Simulation summary

Q: What does r²SCAN, from the optical spectrum give for TiOsP in P-62m?
A: The ħω_p (Drude) is 2.82 eV.

Task: estimate the r²SCAN+rVV10 result for monoclinic Be(N3)Cl in P2/c, #13.
Answer: atomic volume 14.4 A^3/atom